Calculated properties

At the r²SCAN+rVV10 level, a Br atom (no bond to the surface; accepting 3 H bonds from O) of reacted HBr (split into Br (with no bond to the surface) and H (on O)) on hydroxylated MgO(111) surface with 13.1 bridging OH groups per nm² (coverage 1.09 per nm²) (remark: other products may be lower) shows a minimum H···A hydrogen-bond distance with this atom as acceptor A and O as donor of 1.99 Å and a vertical offset Δz from the highest non-H atom of the pre-adsorption surface of 2.8 Å.